Computed values

[transition-state theory on HSE06-D3(BJ)//r²SCAN+rVV10] amorphous SiO₂ with 4.1 OH/nm², MoO2Cl2 adsorbed on a full inhibitor layer of (dimethylamino)trimethylsilane (bound by SiMe3(NMe2) + H* → SiC3H9* + C2H7N; 2.8 per nm²), 1.45 nm² supercell, gas pressure 10 Pa (remark: not checked against measurements; one patch of a glass that a learned potential made; the slab has a lower form; with estimated vibrations): lg θ_eq for molecular adsorption at 400 °C, with no reactions considered = -8.9
[transition-state theory on ωB97M-V//r²SCAN+rVV10] a-Si₃N₄ with an areal density of 4.3 per nm² for NH₂ and 4.3 per nm² for NH, MoO2Cl2 adsorbed on a full inhibitor layer of methanesulfonic acid (bound by MeSO3H + NH2* → CH3SO3* + NH3; 3.4 per nm²), 1.16 nm² supercell, gas pressure 10 Pa (remark: not checked against measurements; one patch of a glass that a learned potential made; the slab has a lower form; with estimated vibrations): lg θ_eq for molecular adsorption at 400 °C, with no reactions considered = -7.2
[transition-state theory on rev-vdW-DF2//r²SCAN+rVV10] clean (0001) facet of Ru, bis(ethylcyclopentadienyl)ruthenium adsorbed on a full inhibitor layer of methoxytrimethylsilane (bound by SiMe3(OMe) → SiC4H11O* + ½ H2; 2.5 per nm²), 1.57 nm² supercell, gas pressure 10 Pa (remark: not checked against measurements; with estimated vibrations): lg θ_eq for molecular adsorption at 250 °C, with no reactions considered = -9.4
[transition-state theory on optB88-vdW//r²SCAN+rVV10] amorphous Al₂O₃ with 7.2 OH/nm², Mo(CO)6 adsorbed on a full inhibitor layer of pivalic acid (bound by tBuCOOH + OH* → C5H9O2* + H2O; 3.6 per nm²), less one molecule per cell,, 1.11 nm² supercell, gas pressure 10 Pa (remark: not checked against measurements; one patch of a glass that a learned potential made; the slab has a lower form; with estimated vibrations): lg θ_eq for molecular adsorption at 250 °C, with no reactions considered = -6.6